Calculated properties

Q: What does transition-state theory on rev-vdW-DF2//r2SCAN+rVV10 give for the reaction SiH3(NSi2H6) → SiH2(NSi2H6)* + H* at a full inhibitor layer of (dimethylamino)trimethylsilane (bound by SiMe3(NMe2) → SiC5H14N* + ½ H2; 2.0 per nm²) on bare W(110) (1.48 nm² cell, gas at 10 Pa) (remark: not checked against measurements; the inhibitors move aside, over an unknown barrier; with estimated vibrations)?
A: The log10 of the reverse rate constant in s⁻¹ at 250 °C is 10.1 and the log10 of the fraction of impinging molecules that react at 250 °C is 0.0.